Simulation summary

r²SCAN+rVV10 gives SbS2 (C2/m) a rigidity modulus of 17 GPa and an elastic modulus (E) of 42 GPa.
r²SCAN+rVV10 gives the rhodium iridium selenide RhIrSe3 (R3c) a rigidity modulus of 70 GPa and an elastic modulus (E) of 181 GPa.
DFT (r2SCAN) gives the K-Mg-Zn compound K2Mg2Zn15 (R-3m) a rigidity modulus of 30 GPa and an elastic modulus (E) of 77 GPa.
DFT (r2SCAN) predicts that the iron osmium aluminum silicide Fe8Os8Al28Si3 (P2) has a rigidity modulus of 130 GPa and an elastic modulus (E) of 307 GPa.
DFT (r2SCAN) predicts that Mg5Zn(NO3)(OH)7F4 (P21) has a rigidity modulus of 24 GPa and an elastic modulus (E) of 60 GPa.
r²SCAN+rVV10 predicts that the lead hafnium sulfide PbHfS3 (R3c) has a rigidity modulus of 31 GPa and an elastic modulus (E) of 81 GPa.
DFT (r2SCAN) predicts that the Co-Ni-Pt compound Co4Ni3Pt (P4/mmm) has a rigidity modulus of 88 GPa and an elastic modulus (E) of 232 GPa.
DFT (r2SCAN) predicts that the Co-Ni-Be compound CoNi4Be8 (R-3m) has a rigidity modulus of 102 GPa and an elastic modulus (E) of 256 GPa.
r²SCAN+U+rVV10 gives NaTi2BrCl8 (P21/m) a rigidity modulus of 9 GPa and an elastic modulus (E) of 22 GPa.
DFT (r2SCAN) gives the Zn-Al compound ZnAl4 (I4/m) a rigidity modulus of 34 GPa and an elastic modulus (E) of 89 GPa.
DFT (r2SCAN) predicts that the barium hafnium selenide BaHfSe3 (P21/c) has a rigidity modulus of 15 GPa and an elastic modulus (E) of 38 GPa.
DFT (r2SCAN) gives rynersonite (calcium metatantalate) a rigidity modulus of 85 GPa and an elastic modulus (E) of 213 GPa.
DFT (r2SCAN) gives CuTi2BSe2 (P3m1) a rigidity modulus of 53 GPa and an elastic modulus (E) of 139 GPa.
DFT-PBEsol gives BaPtSi2P (I4mm) a rigidity modulus of 63 GPa and an elastic modulus (E) of 156 GPa.
DFT (r2SCAN) gives the Ti-Sn compound TiSn (P63/mmc) a rigidity modulus of 31 GPa and an elastic modulus (E) of 84 GPa.
DFT (r2SCAN) gives B2 ScCu a rigidity modulus of 45 GPa and an elastic modulus (E) of 116 GPa.
DFT (r2SCAN) predicts that calcium monocarbide (C2/c) has a rigidity modulus of 14 GPa and an elastic modulus (E) of 38 GPa.
DFT (r2SCAN) gives Zr4Mo (I4/m) a rigidity modulus of 38 GPa and an elastic modulus (E) of 100 GPa.
DFT (r2SCAN) gives the Ra-Hg-Sn-Bi compound Ra8Hg4Sn3Bi (P4/mmm) a rigidity modulus of 15 GPa and an elastic modulus (E) of 38 GPa.
r²SCAN+rVV10 gives the cesium praseodymium cobalt sulfide CsPrCoS3 (Cmcm) a rigidity modulus of 15 GPa and an elastic modulus (E) of 40 GPa.
r²SCAN+U predicts that the barium vanadium oxide Ba3VO5 (I4/mcm) has a rigidity modulus of 35 GPa and an elastic modulus (E) of 92 GPa.
r²SCAN+U gives AgPdCrO4 (P4122) a rigidity modulus of 38 GPa and an elastic modulus (E) of 107 GPa.
DFT (r2SCAN) gives the barium ruthenium oxide BaRu2O8 (C2/m) a rigidity modulus of 12 GPa and an elastic modulus (E) of 31 GPa.
DFT (r2SCAN) predicts that the scandium zirconium molybdenum carbide Sc2ZrMo2C5 (R3m) has a rigidity modulus of 129 GPa and an elastic modulus (E) of 328 GPa.
r²SCAN+U gives infinite-layer CaCuO2 a rigidity modulus of 74 GPa and an elastic modulus (E) of 189 GPa.
r²SCAN+D4 predicts that Ga4O3(AsO4)2 (P1) has a rigidity modulus of 24 GPa and an elastic modulus (E) of 63 GPa.
r²SCAN+U predicts that the copper scandium oxide CuSc3O5 (C2/c) has a rigidity modulus of 70 GPa and an elastic modulus (E) of 185 GPa.
DFT-PBEsol gives V4WB2P2 (Cmce) a rigidity modulus of 107 GPa and an elastic modulus (E) of 278 GPa.
DFT (r2SCAN) predicts that Mg4CuAg3Sb4 (Cc) has a rigidity modulus of 25 GPa and an elastic modulus (E) of 67 GPa.
r²SCAN+rVV10 gives zinc-blende beryllium selenide a rigidity modulus of 57 GPa and an elastic modulus (E) of 139 GPa.
DFT (r2SCAN) gives TiSnO3 (P6322) a rigidity modulus of 23 GPa and an elastic modulus (E) of 57 GPa.
DFT (r2SCAN) gives the Ti-W-Tl compound Ti2WTl (Fm-3m) a rigidity modulus of 50 GPa and an elastic modulus (E) of 137 GPa.